DFT results

HSE06 predicts that Ge-site Er in zinc-blende GeSi (remark: not converged with the cell's size; a charge may not be stable; not checked against measurements) has a zero-phonon transition energy for electron capture by the q = 0 defect of 0.85 eV, a relaxation energy for electron capture in charge state 0 of 0.27 eV, a ⟨ħω⟩ (e⁻ capture, initial q = 0) of 23 meV, a Huang–Rhys factor S (lower bound, electron capture, q = 0) of 12.2, a classical CC-diagram barrier to nonradiative electron trapping by a defect of charge 0 of 0.30 eV and a free-to-bound emission peak (radiative electron capture, initial q = 0) of 0.57 eV. HSE06 gives an interstitial ruthenium atom (Ru_i) in rhombohedral ordered PbZr0.5Ti0.5O3 in R3m, No. 160 (remark: a lower state may be missing; this method missed its lab check on levels) a zero-phonon line for hole capture in charge state +1 of 2.23 eV, an E_rel (h⁺ capture at q = +1) of 0.61 eV, a mean energy of the phonons coupled to hole capture by a centre of charge +1 of 52 meV, a lower bound to the Huang-Rhys S factor for hole capture at a centre in charge state +1 of 11.8, a classical energy barrier for hole capture by multiphonon emission at charge +1 of 1.06 eV and an emission maximum assuming radiative hole capture by a center of charge +1 of 1.61 eV.